Calculated properties

Task: estimate the ωB97M-V//ωB97X-D3(BJ) result for the gas-phase protolysis MgCp2 + HCOOH → Mg(HCOO)Cp + CpH.
Answer: Eckart tunneling factor at the highest transition state (100 °C) 1, Eckart tunneling factor at the highest transition state (200 °C) 1, Eckart tunneling factor at the highest transition state (300 °C) 1 and Eckart tunneling factor at the highest transition state (400 °C) 1

Task: estimate the ωB97M-V//ωB97X-D3(BJ) result for the gas-phase oxidative addition TaHCp2 + HF → TaH2Cp2F.
Answer: Eckart tunneling factor at the highest transition state (100 °C, singlet path) 1, Eckart tunneling factor at the highest transition state (200 °C, singlet path) 1, Eckart tunneling factor at the highest transition state (300 °C, singlet path) 1 and Eckart tunneling factor at the highest transition state (400 °C, singlet path) 1